DFT results

At the DFT (PBEsol) level, Gd3S2F4 (space group I4/mmm) (+3% uniaxial strain along [001], other dimensions held) shows an average nearest-neighbor distance of 2.534 Å, a shortest Gd nearest-neighbour distance of 2.348 Å and a maximum distance from Gd to its first-shell neighbors of 2.828 Å.
According to HSE06 hybrid DFT, CdZn2SeTe2 (space group P3m1) (+1.5% uniaxial strain along [11-20], other dimensions held) has an average nearest-neighbor distance of 2.636 Å, a shortest Se nearest-neighbour distance of 2.594 Å and a maximum distance from Se to its first-shell neighbors of 2.657 Å.
According to r2SCAN meta-GGA, Mg3Pb4S3Se4 (space group R3m) (+2.25% shear strain between [11-20] and [0001]) has an average nearest-neighbor distance of 2.820 Å, a shortest S nearest-neighbour distance of 2.650 Å and a maximum distance from S to its first-shell neighbors of 3.043 Å.
At the HSE06+D3 level, tetradymite-type Sb2SeTe2 (+3.6% shear strain between [1-100] and [0001]) shows an average nearest-neighbor distance of 2.963 Å, a shortest Se nearest-neighbour distance of 2.988 Å and a maximum distance from Se to its first-shell neighbors of 2.996 Å.
At the r2SCAN+rVV10 level, VOCl2 (space group C2/m) (on the lattice of NbOCl2) shows an average nearest-neighbor distance of 2.140 Å and a ⟨d⟩ from the V site to its 2 NNs of 1.915 Å.
At the r2SCAN meta-GGA level, BaCu4As2 (space group R-3m) (+1.6% biaxial strain in the (0001) plane, other dimensions held) shows an average nearest-neighbor distance of 2.579 Å, a shortest Cu nearest-neighbour distance of 2.427 Å and a maximum distance from Cu to its first-shell neighbors of 3.123 Å.
At the HSE06+D3 level, HgI (space group I4/mmm) (-3% biaxial strain in the (001) plane, other dimensions held) shows an average nearest-neighbor distance of 2.686 Å, a shortest Hg nearest-neighbour distance of 2.623 Å and a maximum distance from Hg to its first-shell neighbors of 2.749 Å.
According to r2SCAN+D3(BJ), HfZrPtS6 (space group P3m1) (on the lattice of HfTiPtS6) has an average nearest-neighbor distance of 2.474 Å and a ⟨d⟩ from the Zr site to its 6 NNs of 2.531 Å.
At the r2SCAN meta-GGA level, Pt2CuAl (space group P2/m) (+2% uniaxial strain along [001], other dimensions held) shows an average nearest-neighbor distance of 2.630 Å, a shortest Pt nearest-neighbour distance of 2.630 Å and a maximum distance from Pt to its first-shell neighbors of 2.863 Å.
At the HSE06 hybrid DFT level, Pb2BiInS5 (space group Cmc21) (on the lattice of Ba2BiInS5) shows an average nearest-neighbor distance of 2.621 Å and a ⟨d⟩ from the Pb site to its 8 NNs of 3.337 Å.
According to HSE06 hybrid DFT, InGa4P2As3 (space group Imm2) (-3% uniaxial strain along [010], other dimensions held) has an average nearest-neighbor distance of 2.391 Å, a shortest As nearest-neighbour distance of 2.412 Å and a maximum distance from As to its first-shell neighbors of 2.574 Å.
At the r2SCAN meta-GGA level, La4PdAg3 (space group Pmm2) (+1.5% biaxial strain in the (001) plane, other dimensions held) shows an average nearest-neighbor distance of 3.085 Å, a shortest La nearest-neighbour distance of 3.053 Å and a maximum distance from La to its first-shell neighbors of 3.429 Å.
According to rev-vdW-DF2, AsOF (space group P21) (+1% biaxial strain in the (010) plane, other dimensions held) has an average nearest-neighbor distance of 1.813 Å, a shortest F nearest-neighbour distance of 1.823 Å and a maximum distance from F to its first-shell neighbors of 1.823 Å.
According to r2SCAN+D3(BJ), Hf3S5Te (space group P3m1) (+1.5% shear strain between [11-20] and [0001]) has an average nearest-neighbor distance of 2.571 Å, a shortest Hf nearest-neighbour distance of 2.505 Å and a maximum distance from Hf to its first-shell neighbors of 2.550 Å.
According to r2SCAN meta-GGA, Co2CuIn4 (space group C2/m) (on the lattice of Co2CuAl4) has an average nearest-neighbor distance of 2.427 Å and a mean distance between the In site and its first-shell neighbors of 2.666 Å.
According to HSE06 hybrid DFT, Mg2PN3 (space group Cmc21) (+2.4% biaxial strain in the (100) plane, other dimensions held) has an average nearest-neighbor distance of 1.790 Å, a shortest N nearest-neighbour distance of 1.621 Å and a maximum distance from N to its first-shell neighbors of 1.707 Å.
At the r2SCAN meta-GGA level, Pd2TeSeS2 (space group P1) (+1% biaxial strain in the (001) plane, other dimensions held) shows an average nearest-neighbor distance of 2.342 Å, a shortest Te nearest-neighbour distance of 2.436 Å and a maximum distance from Te to its first-shell neighbors of 2.595 Å.
According to HSE06 hybrid DFT, PbAu2SiSe4 (space group I222) (on the lattice of BaAu2SiSe4) has an average nearest-neighbor distance of 2.464 Å and a ⟨d⟩ from the Pb site to its 8 NNs of 3.512 Å.
At the r2SCAN+D3(BJ) level, V2Se (space group P4/nmm) (+2.4% uniaxial strain along [001], other dimensions held) shows an average nearest-neighbor distance of 2.541 Å, a shortest Se nearest-neighbour distance of 2.509 Å and a maximum distance from Se to its first-shell neighbors of 2.633 Å.
At the r2SCAN meta-GGA level, Ba3Sn2Ge2 (space group Immm) (on the lattice of Ba3Ga2Ge2) shows an average nearest-neighbor distance of 2.967 Å and a ⟨d⟩ from the Sn site to its 3 NNs of 2.712 Å.
At the DFT (PBEsol) level, CsZrI3 (space group P63/mmc) (on the lattice of CsTiI3) shows an average nearest-neighbor distance of 3.123 Å and a ⟨d⟩ from the Zr site to its 8 NNs of 2.989 Å.
At the r2SCAN meta-GGA level, Zn4Pd6SnPb (space group C2/m) (on the lattice of Mg4Pd6SnPb) shows an average nearest-neighbor distance of 2.640 Å and a ⟨d⟩ from the Zn site to its 14 NNs of 2.959 Å.
At the r2SCAN meta-GGA level, Ti6Cd2C (space group Fm-3m) (on the lattice of Ti6Al2C) shows an average nearest-neighbor distance of 2.266 Å and a ⟨d⟩ from the Cd site to its 12 NNs of 2.911 Å.
At the DFT (PBEsol) level, RbCl (space group Fm-3m) (on the lattice of KCl) shows an average nearest-neighbor distance of 3.124 Å and a ⟨d⟩ from the Rb site to its 6 NNs of 3.124 Å.